At the ωB97M-V//r2SCAN+rVV10 level, atomic H adsorbed on Si0.5Ge0.5(100)-(2×1), with one H on each dimer atom (0.82 adsorbates per nm²) (remark: not checked against measurements; one random arrangement of the alloy; a bond of the surface opens) shows an adsorption energy (negative if bound) of -1.50 eV and an adsorption energy (against half a free H2 molecule) of 0.85 eV.